Computed values

K3In2Te4 [Pnnm], (010) surface by DFT (r2SCAN) -> work function 2.52 eV
MgZrBi [P4/nmm], (111) slab by DFT (r2SCAN) -> work function 3.80 eV
Ni4Pb3Sn [Pmmn], (001) slab, nonmagnetic calculation by DFT (r2SCAN) -> work function 4.13 eV
SrCu2Sn2 [C2/m], (20-1) surface by r²SCAN+rVV10 -> work function 2.97 eV
1T-titanium disulfide [P-3m1], (0001) slab by rev-vdW-DF2 -> work function 6.05 eV
Ti5Sn4 [P63/mcm], (11-20) slab by DFT (r2SCAN) -> work function 4.22 eV
Pd3Se2 [R32], (10-14) slab by r²SCAN+rVV10 -> work function 5.23 eV
Zr2Ru5SiB2 [P4/mbm], (110) slab by DFT (r2SCAN) -> work function 4.39 eV
Pr3CuSi2 [Pnma], (102) slab by DFT (r2SCAN) -> work function 2.80 eV
V4MoMn [P4/mmm], (102) surface by DFT (r2SCAN) -> work function 4.31 eV
NiCuAl [Cmcm], (131) slab, nonmagnetic calculation by DFT (r2SCAN) -> work function 4.88 eV
Ca2Rh3Al5 [Ibam], (101) surface by DFT (r2SCAN) -> work function 3.75 eV
La2Zn3Ga5 [Ibam], (101) surface by DFT (r2SCAN) -> work function 3.80 eV
Nb5Sn [P-3m1], (11-20) slab by DFT (r2SCAN) -> work function 4.30 eV
BaAu4Sn12 [Im-3], (301) surface by DFT (r2SCAN) -> work function 4.13 eV
Cu4Al3 [R-3], (14-50) slab by DFT (r2SCAN) -> work function 4.68 eV
Hf2NbC3 [P-3m1], (01-14) slab by DFT (r2SCAN) -> work function 3.70 eV
Sr2NiGe3 [Fmmm], (012) surface, no spin by DFT (r2SCAN) -> work function 3.44 eV
Th3RuTe2 [C2/m], (131) surface by r²SCAN+rVV10 -> work function 3.39 eV
PrNi2P2 [I4/mmm], (103) slab, nonmagnetic calculation by DFT (r2SCAN) -> work function 3.69 eV
Y2Co3Si [R-3m], (01-15) slab, nonmagnetic calculation by DFT (PBEsol) -> work function 3.27 eV
HfNi4Pd [F-43m], (100) slab by DFT (r2SCAN) -> work function 4.76 eV
Sc3Mo2Si3 [P63/mcm], (11-22) surface by DFT (r2SCAN) -> work function 3.65 eV
CaNi5B2 [Immm], (001) slab, nonmagnetic calculation by DFT (r2SCAN) -> work function 3.03 eV
Nb6Si5 [Ibam], (211) slab by DFT (r2SCAN) -> work function 4.28 eV
TbTa2Os2 [I4/mmm], (001) slab by DFT (r2SCAN) -> work function 3.42 eV
Ti3MnB4 [Pmmm], (112) slab by DFT (r2SCAN) -> work function 3.86 eV
L10 FeNi [P4/mmm], (101) slab by DFT (r2SCAN) -> work function 4.90 eV
CaAgIn4 [Cmcm], (010) slab by DFT (r2SCAN) -> work function 4.11 eV
Hf2NiAl3 [P63/mmc], (10-10) slab by DFT (r2SCAN) -> work function 3.87 eV
Ti3MoGa2 [P-3m1], (10-12) slab by DFT (r2SCAN) -> work function 3.89 eV
ScZr3N4 [Cmmm], (201) slab by DFT (r2SCAN) -> work function 2.02 eV